{"formula": "amorphous HfO2 with 6.7 OH per nm²", "case": "reaction C2H5* + H2O → C2H6O + H* at a full inhibitor layer of iodoethane (bound by EtI → C2H5* + I*; 1.7 per nm²), 1.19 nm² cell, gas at 10 Pa", "xc": "transition-state theory on HSE06-D3(BJ)//r2SCAN+rVV10", "remark": "r2SCAN+rVV10 missed its lab check on layers' densities and losses; one patch of a glass that a learned potential made; other bonds change too", "lg(r_net / s⁻¹) per site, competing pathways excluded, T = 150 °C": -16.3, "lg(r_net / s⁻¹) per site, competing pathways excluded, T = 250 °C": -13.0, "lg(r_net / s⁻¹) per site, competing pathways excluded, T = 350 °C": -10.8, "lg(r_net / s⁻¹) per site, competing pathways excluded, T = 450 °C": -9.2}
{"formula": "amorphous SiO2 with 4.1 OH/nm²", "case": "reaction [C6H5O]* + Ru(tmm)(CO)3 → [C6H5O]Ru(tmm)(CO)2* + CO (Ru(tmm)(CO)3 = tricarbonyl(trimethylenemethane)ruthenium) at a full inhibitor layer of phenol (bound by phenol + OH* → C6H5O* + H2O; 4.1 per nm²), 1.45 nm² surface unit cell, gas-phase pressure of 10 Pa", "xc": "transition-state theory on r2SCAN+rVV10", "remark": "not checked against measurements; from a constrained structure, not a true saddle; one patch of a glass that a learned potential made; the slab has a lower form; with estimated vibrations", "Arrhenius Ea of the reaction from the adsorbed state at 250 °C [eV]": 4.50, "log10(ν / s⁻¹) of the reaction out of the adsorbed state at 250 °C": 11.9, "common logarithm of the forward reaction rate coefficient (per second, from the adsorbed state) at 250 °C": -31.5, "log10 of the fraction of impinging molecules that react at 250 °C": -44.8}
{"formula": "bare ruthenium(0001)", "case": "reaction RuO4 → RuO3* + O* at a full inhibitor layer of 1-hexyne (bound by BuCCH → C6H9* + ½ H2; 6.3 per nm²), less one molecule per cell,, supercell area of 1.57 nm²", "xc": "optB88-vdW//r2SCAN+rVV10", "remark": "not checked against measurements; the inhibitors move aside, over an unknown barrier", "reaction energy before product desorption, relative to the separated reactants [eV]": -2.04}
{"formula": "bare copper(111)", "case": "bis(ethylcyclopentadienyl)ruthenium adsorbed on a full inhibitor layer of butylsilane (bound by SiH3(nBu) → SiC4H11* + ½ H2; 6.1 per nm²), less one molecule per cell,, supercell area of 1.48 nm²", "xc": "transition-state theory on rev-vdW-DF2//r2SCAN+rVV10", "remark": "not checked against measurements; with estimated vibrations", "Arrhenius desorption activation energy of the intact molecule at 250 °C [eV]": 0.63, "log10 of the rate constant for non-dissociative desorption in s⁻¹ at 150 °C": 10.7, "log10 of the rate constant for non-dissociative desorption in s⁻¹ at 250 °C": 12.1, "log10 of the rate constant for non-dissociative desorption in s⁻¹ at 350 °C": 13.1}